wurtzite zinc oxide, Bi substitutional on Zn, total magnetization (μB): 0 for q = +3, 1 for q = +2 by HISS -> mass-weighted displacement ΔQ between the charge states (+3/+2) 6.32 amu^½ Å, largest displacement of an atom between the charge states (+3/+2) 0.69 Å
IGZO (P2/m, no. 10), W substitutional on In paired with a native O interstitial, cation-ordered structure, In site coordinated by 6 O, average distance 2.19 Å, total magnetic moment 1 μB for q = +2 and 0 μB for q = +1, metastable configuration for q = +1 by HSE06 (remark: one charge is never the lowest (negative U)) -> mass-weighted displacement ΔQ between the charge states (+2/+1) 4.53 amu^½ Å, largest displacement of an atom between the charge states (+2/+1) 0.25 Å
cubic diamond (carbon), Au substitutional, total magnetization (μB): 2 for q = +1, 3 for q = 0 by DD-r²SCAN (remark: the spin is unsure) -> mass-weighted displacement ΔQ between the charge states (+1/0) 1.09 amu^½ Å, largest displacement of an atom between the charge states (+1/0) 0.08 Å
rhombohedral lanthanum aluminate, Sc substitutional on Al, total magnetization (μB): 1 for q = +1, 0 for q = 0 by HSE06 -> mass-weighted displacement ΔQ between the charge states (+1/0) 2.45 amu^½ Å, largest displacement of an atom between the charge states (+1/0) 0.19 Å
zinc-blende SiGe (F-43m, no. 216), C substitutional on Si paired with a Ge vacancy, alloy with ordered site occupancy, spin-only moment 1 μ_B at charge state -1, 0 μ_B at charge state -2 by HSE06 (remark: the same atoms are lower as another defect) -> mass-weighted displacement ΔQ between the charge states (-1/-2) 1.60 amu^½ Å, largest displacement of an atom between the charge states (-1/-2) 0.21 Å
wurtzite GaN (P63mc), interstitial Fe, net spin 5 μB at charge +3 and 4 μB at charge +2 by HISS -> mass-weighted displacement ΔQ between the charge states (+3/+2) 1.36 amu^½ Å, largest displacement of an atom between the charge states (+3/+2) 0.09 Å
sapphire (alumina), interstitial Ag, total magnetization (μB): 0 for q = +1, 1 for q = 0 by r2SCAN (remark: the same atoms are lower as another defect; one charge is never the lowest (negative U)) -> mass-weighted displacement ΔQ between the charge states (+1/0) 3.96 amu^½ Å, largest displacement of an atom between the charge states (+1/0) 0.30 Å
4H-SiC (P63mc), Ga on Si's site next to a vacancy of Si, on the hexagonal site of Si and the hexagonal site of Si, net spin 1 μB at charge 0 and 2 μB at charge -1, in a metastable form at charge -1 by DD-r²SCAN (remark: the same atoms are lower as another defect; may be a broken-symmetry spin state; the spin is unsure; the pair isn't bound at some charges) -> mass-weighted displacement ΔQ between the charge states (0/-1) 0.86 amu^½ Å, largest displacement of an atom between the charge states (0/-1) 0.15 Å